Calculated properties

## Nb₅CoGa₂ (#140)
DFT-r2SCAN results
theoretical density: 8.41 g/cm³
formation energy ΔE_cp relative to the most competing phases: 37 meV/atom
atomization energy per atom: 5.60 eV per atom
total density of states (TDOS) at E_F: 0.61 per eV per atom

## InHf₄S₈ (#160)
DFT-r2SCAN results
theoretical density: 5.11 g/cm³
formation energy ΔE_cp relative to the most competing phases: 26 meV/atom
atomization energy per atom: 5.60 eV per atom
total density of states (TDOS) at E_F: 0.33 per eV per atom